Simulation summary

At the r2SCAN level, an O atom (bonded to 2 In and 1 Ga; 2.56 Å from the defect) at interstitial H (charge +1; as a hydroxyl; nearest metals In at 2.5 Å, In at 2.6 Å, In at 2.8 Å, In at 2.9 Å and Ga at 3.1 Å) in amorphous In-Ga-Zn-O (In:Ga:Zn = 2:3:1) (remark: such values missed their lab check; a learned potential made the glass) shows a quadrupole coupling C_Q of ¹⁷O of 6.31 MHz and a field-gradient asymmetry η of 0.34.

According to r2SCAN, an O atom (bonded to 3 In and 1 Zn; 2.40 Å from the defect) at interstitial H (charge -1; as H on metal; nearest metals In at 1.8 Å, In at 2.0 Å, Zn at 2.5 Å, Zn at 2.7 Å and In at 2.9 Å) in amorphous In-Ga-Zn oxide (In:Ga:Zn = 5:1:3) (remark: such values missed their lab check; a learned potential made the glass; usually not the lowest form at this charge) has a quadrupole coupling C_Q of ¹⁷O of -2.69 MHz and a field-gradient asymmetry η of 0.64.

According to r2SCAN, an O atom (bonded to 2 Ga and 1 Zn; 2.61 Å from the defect) at interstitial H (charge -1; as a hydroxyl; nearest metals Ga at 2.3 Å, Zn at 2.4 Å, Zn at 2.7 Å, In at 2.8 Å and Ga at 2.8 Å) in amorphous In-Ga-Zn oxide (In:Ga:Zn = 1:3:2) (remark: such values missed their lab check; a learned potential made the glass; metals trap two of the electrons, and in HSE06 such forms are almost never as stable as charge +1; includes a lasting rearrangement of the glass) has a quadrupole coupling C_Q of ¹⁷O of 4.39 MHz and a field-gradient asymmetry η of 0.20.

According to r2SCAN, an O atom (bonded to 2 In and 1 Ga; to 3 In and 1 Ga without the defect; 3.05 Å from the defect) at an O vacancy holding one H (charge +1; as H on metal; the missing O was bonded to 1 In and 2 Ga; nearest metals Ga at 1.9 Å, Ga at 2.2 Å, In at 2.8 Å, In at 3.4 Å and In at 3.5 Å) in amorphous In-Ga-Zn-O (In:Ga:Zn = 3:1:1) (remark: such values missed their lab check; a learned potential made the glass) has a quadrupole coupling C_Q of ¹⁷O of 3.75 MHz and a field-gradient asymmetry η of 0.53.

At the HSE06 on r²SCAN geometries level, an O atom (bonded to 3 Ga; 2.85 Å from the defect) at an O vacancy holding one H (charge -1; as H on metal; the missing O was bonded to 2 Ga and 1 Zn; nearest metals Ga at 1.3 Å, Ga at 1.7 Å, Zn at 2.1 Å, Ga at 3.0 Å and Ga at 3.5 Å) in amorphous In-Ga-Zn-O (In:Ga:Zn = 1:4:1) (remark: such values missed their lab check; a learned potential made the glass; metals trap two of the electrons, and in HSE06 such forms are almost never as stable as charge +1) shows a quadrupole coupling C_Q of ¹⁷O of 6.50 MHz.

According to LAK on r²SCAN geometries, an O atom (of a hydroxyl; neighbours Ga at 1.95 Å (which has 4 O), In at 2.33 Å (6 O), In at 2.34 Å (6 O); H at 0.978 Å; 0.98 Å from the defect) at an O vacancy holding two H (charge +2; as one H on metal and a hydroxyl; the missing O was bonded to 4 In; nearest metals In at 2.1 Å, In at 2.2 Å, In at 2.5 Å, In at 2.6 Å and Ga at 3.6 Å) in amorphous In-Ga-O with In:Ga = 2:1 (remark: such values missed their lab check; a learned potential made the glass) has a quadrupole coupling C_Q of ¹⁷O of -5.60 MHz and a field-gradient asymmetry η of 0.51.

At the r2SCAN level, an O atom (bonded to 1 Ga and 3 Zn; 3.21 Å from the defect) at an O vacancy holding one H (charge +1; as H on metal; the missing O was bonded to 1 Ga and 2 Zn; nearest metals Ga at 1.7 Å, Zn at 1.9 Å, Zn at 3.3 Å, Zn at 3.3 Å and Ga at 3.3 Å) in amorphous Ga-Zn-O with Ga:Zn = 1:2 (remark: such values missed their lab check; a learned potential made the glass; the sign means little, as η is near 1) shows a quadrupole coupling C_Q of ¹⁷O of 2.75 MHz and a field-gradient asymmetry η of 0.95.

According to r2SCAN, an O atom (bonded to 2 Ga and 1 Zn; 3.75 Å from the defect) at an O vacancy holding one H (charge -1; as H on metal; the missing O was bonded to 2 Ga and 1 Zn; nearest metals Ga at 1.4 Å, Ga at 2.0 Å, Zn at 2.0 Å, Ga at 3.3 Å and Ga at 3.5 Å) in amorphous Ga-Zn-O with Ga:Zn = 1:1 (remark: such values missed their lab check; a learned potential made the glass; metals trap two of the electrons; includes a lasting rearrangement of the glass) has a quadrupole coupling C_Q of ¹⁷O of 5.41 MHz and a field-gradient asymmetry η of 0.53.